Computed values

formula; case; functional; remark; shortest F-Cu contact [angstrom]; minimum F–F separation [angstrom]; Bader charge of the F solute [e]; increase in normal expansion over the pure, solute-free grain boundary [angstrom]
F at the Σ9 (221)[1-10] symmetric tilt grain boundary in fcc Cu; replacing Cu, 5.21 solute atoms per nm²; DFT (r2SCAN); the solute changed the boundary's structure; 2.06; 2.53; -0.75; -0.05